Computed values

RPBE + transition-state theory with a kT/h prefactor run on Si dangling-bond defect backed by Ge, O and Si, one each, near the interface of HfO2/SiO2 on Si0.75Ge0.25(001) strained to Si, 0.6 Å into the Si0.75Ge0.25 from interface 1, the upper (001) face of Si0.75Ge0.25 against SiO2, total charge 0, reaction: Si• + H2O → Si-OH + H (remark: one path at one site in one model; the released atom ends up bonded, not free; an end point may not be fully relaxed; the products have a lower arrangement; not checked against measurements) finished: log10 of the backward rate constant in s⁻¹, including ZPE correction, at 125 °C = 6.8, log10 of the backward rate constant in s⁻¹, including ZPE correction, at 400 °C = 9.5
HISS + transition-state theory with a kT/h prefactor run on V_N near the SiO2/GaN interface on the polar faces of GaN, 5.9 Å into the GaN from interface 2, the N face, (000-1), of GaN against SiO2, total charge +1, reaction: the N vacancy + H2 → 2 H on its cations (remark: one path at one site in one model; the H2 is bound to the site; not checked against measurements) finished: log10 of the backward rate constant in s⁻¹, including ZPE correction, at 125 °C = -14.6, log10 of the backward rate constant in s⁻¹, including ZPE correction, at 400 °C = -3.1
r²SCAN+rVV10 + transition-state theory with a kT/h prefactor run on Ga dangling bond back-bonded to three N atoms near the Al2O3/Al0.25Ga0.75N(0001) interface, 0.9 Å into the Al0.25Ga0.75N from interface 1, the Ga face, (0001), of Al0.25Ga0.75N against Al2O3, total charge 0, reaction: among the atoms of Ga-F + H2O, a step that breaks Ga-F, O-Al, Al-F and O-H and forms O-H, Al-O and Al-F (remark: one path at one site in one model; a more direct path may be much lower; not checked against measurements) finished: log10 of the backward rate constant in s⁻¹, including ZPE correction, at 125 °C = 0.3, log10 of the backward rate constant in s⁻¹, including ZPE correction, at 400 °C = 5.7
LC-ωPBE + transition-state theory with a kT/h prefactor run on threefold-coordinated Ge with two Si and one Ge neighbours and an unpaired dangling bond, near SiO2 on relaxed Si0.25Ge0.75(001), 0.9 Å into the Si0.25Ge0.75 from interface 1, total charge 0, reaction: Ge• + HF → Ge-F + H (remark: one path at one site in one model; the released atom ends up bonded, not free; an end point may not be fully relaxed; the products have a lower arrangement; not checked against measurements) finished: log10 of the backward rate constant in s⁻¹, including ZPE correction, at 125 °C = -0.6, log10 of the backward rate constant in s⁻¹, including ZPE correction, at 400 °C = 5.2
HSE06 + transition-state theory with a kT/h prefactor run on O vacancy close to the interface between Al2O3 and 4H-SiC(0001), 3.4 Å into the amorphous Al2O3 from interface 1, the Si face, (0001), of 4H-SiC against Al2O3, total charge +1, reaction: H in the O vacancy → the vacancy + H on a nearby anion (remark: one path at one site in one model; may include a change elsewhere in the stack; more than one step, with one saddle converged; the products have a lower arrangement; not checked against measurements) finished: log10 of the backward rate constant in s⁻¹, including ZPE correction, at 125 °C = -2.1, log10 of the backward rate constant in s⁻¹, including ZPE correction, at 400 °C = 4.3
HISS + transition-state theory with a kT/h prefactor run on near-interface O vacancy in GeO2/Ge(001), 5.1 Å into the amorphous GeO2 from interface 2, total charge 0, reaction: Ge-Ge + a free H atom → Ge• + H-Ge, or a bridge of H (remark: one path at one site in one model; not checked against measurements) finished: log10 of the backward rate constant in s⁻¹, including ZPE correction, at 125 °C = -15.1, log10 of the backward rate constant in s⁻¹, including ZPE correction, at 400 °C = -3.4
r²SCAN+rVV10 + transition-state theory with a kT/h prefactor run on a Ge dangling bond (backed by two Ge and one O) near the interface of SiO2 on Ge(001), 0.6 Å into the Ge from interface 1, total charge 0, reaction: Ge• + NH3 → Ge-NH2 + H (remark: one path at one site in one model; the bonds that change differ from those named; the released atom ends up bonded, not free; not checked against measurements) finished: log10 of the backward rate constant in s⁻¹, including ZPE correction, at 125 °C = 9.7, log10 of the backward rate constant in s⁻¹, including ZPE correction, at 400 °C = 11.2
HISS + transition-state theory with a kT/h prefactor run on oxygen vacancy near the a-La2O3/a-SiO2 interface, 5.9 Å into the amorphous SiO2 from interface 1, total charge +1, reaction: Si-H-Si → Si-Si + H on a nearby anion (remark: one path at one site in one model; the products have a lower arrangement; not checked against measurements) finished: log10 of the backward rate constant in s⁻¹, including ZPE correction, at 125 °C = -2.2, log10 of the backward rate constant in s⁻¹, including ZPE correction, at 400 °C = 4.2
r²SCAN + transition-state theory with a kT/h prefactor run on regular Si-O bond near the interface of HfO2/nitrided SiO2 on Si(001), 1.4 Å into the amorphous SiO2 from interface 2, the first interface of SiO2 with HfO2, total charge 0, reaction: Si-O + H2O → Si-OH + H-O (remark: one path at one site in one model; not checked against measurements) finished: log10 of the backward rate constant in s⁻¹, including ZPE correction, at 125 °C = 7.3, log10 of the backward rate constant in s⁻¹, including ZPE correction, at 400 °C = 9.8